Calculated properties

Within r2SCAN meta-GGA, the (110) surface of Pb2HfO4 [Pbam] is found to have an ionization potential of 5.59 eV. Within r²SCAN+rVV10, KAcTe2 [No. 166] is found to have a volume of 40.7 Å³/atom. Within r2SCAN meta-GGA, Mg3ScTi15N20 [R3m] is found to have a formation energy of -1.78 eV/atom. Within r2SCAN meta-GGA, LaMn2NTe2 [No. 44] is found to have a density of 5.66 g/cm³, an energy above competing phases of 19 meV/atom and a cohesive energy of 4.39 eV/atom.